Computed values

We ran DFT-r2SCAN on Ba3YInSb4 [Pnma] and found that its average volume per atom is 38.0 Å³/atom. We ran r²SCAN+U+rVV10 on CrVF8 [Cmcm] (remark: the magnetic order is undecided) and found that its largest atom-resolved magnetic moment is 2.39 μB, its magnetization is 0.27 T and its FM stabilisation energy against the most favourable competing order is 0.0 meV per magnetic atom. We ran DFT-r2SCAN on CsCl-type CsAu [Pm-3m] and found that its occupied Au d-band center is -2.25 eV. When WReC2(11-20) surface [P6_3/mmc] is calculated with DFT-r2SCAN, the WF is 4.47 eV.